HSEsol gives ZrIn3 (I4/mmm) (+2.4% biaxial strain in the (001) plane) a V/N of 22 Å³/atom.